First-principles data

Q: What does PET-OMAD-S (machine-learned potential) give for Zr2Hf4Mg3 in P-1?
A: The shear sound speed (polycrystalline) is 1.944 km/s and the Debye temperature from elastic wave velocities is 230.0 K.

Q: What does HSEsol+SOC give for tricalcium tungstate in P21/c?
A: The softest optical mode frequency at q = 0 (negative if unstable) is 76.54 1/cm.

Task: estimate the r²SCAN result for RhCu2Al in P4/mmm.
Answer: ab-plane electron-phonon resistivity at 300 K 8.298 μΩ-cm, phonon-limited electrical resistivity ρc at 300 K 21.37 μΩ-cm, λep 0.292 and electronic MFP λe (T = 300 K) 14.95 nm

Q: What does GGA-PBEsol give for GaKPH in P3m1 (remark: doubtful: two programs disagree under PBEsol)?
A: The hole conductivity effective mass (directional harmonic mean) is 0.893 m_0.

Q: What does PBEsol+D3(BJ) give for Al2Ba2O5 in I-42m?
A: The one-third of the trace of the high-frequency dielectric tensor is 3.859, the directionally averaged long-wavelength refractive index is 1.964 and the ne − no is -0.005.

Q: What does r²SCAN+rVV10 give for RhAu in P-6m2 (on the lattice of IrRh)?
A: The magnetic moment per atom is 0.40 μ_B/atom.

Q: What does GGA-PBEsol give for InAlB2P4 in Pmm2 (remark: doubtful)?
A: The electron band mass is 0.47 m_0.

Q: What does r²SCAN+D3(BJ) give for Se2S in C2 (+1% biaxial strain in the (010) plane) (remark: doubtful: it relaxed to a cell whose proportions differ from the given one's by over 8%; without LO-TO splitting)?
A: The highest optical phonon frequency at Γ is 332 1/cm.

Task: estimate the PBEsol+DMFT result for Mn2CoIn in F-43m (-1.5% biaxial strain in the (111) plane, other dimensions held) (remark: not the ground state).
Answer: largest local d moment surviving at long times in the paramagnet 3.516 Bohr magnetons and largest instantaneous d-electron local moment 3.682 Bohr magnetons

Task: estimate the r²SCAN+D3(BJ) result for gold difluoride in Cmce.
Answer: maximum distance from F to its first-shell neighbors 2.088 angstrom

Task: estimate the HISS result for BiNi6V in P4/mmm (-3% biaxial strain in the (001) plane).
Answer: cell volume per atom 11.7 Å³ per atom

Q: What does r²SCAN give for NbS in P-6m2?
A: The electronic density of states near the Fermi level (within about 0.4 eV) is 0.575 states/eV per atom, the Voigt–Reuss–Hill shear modulus is 106.7 GPa, the Young's modulus (Voigt–Reuss–Hill average) is 269.3 GPa, the elastic constant C11 is 299.8 GPa, the elastic constant C12 is 113.6 GPa and the elastic constant C13 is 124.8 GPa.

Q: What does optB86b-vdW give for ThCr2Si2-type Ru2BaAs2 in I4/mmm?
A: The electronic density of states near the Fermi level (within about 0.2 eV) is 0.363 states/eV per atom.

Task: estimate the GGA-PBEsol result for Ga2La3 in I4/mmm (+1.5% biaxial strain in the (001) plane).
Answer: softest optical mode frequency at q = 0 (negative if unstable) 42.78 1/cm

Task: estimate the HSE result for Ag2B in P63/mmc.
Answer: softest optical mode frequency at q = 0 (negative if unstable) 56.35 1/cm

Q: What does r²SCAN+rVV10 give for PbBrI in P21/m?
A: The cell volume per atom is 39.5 Å³ per atom.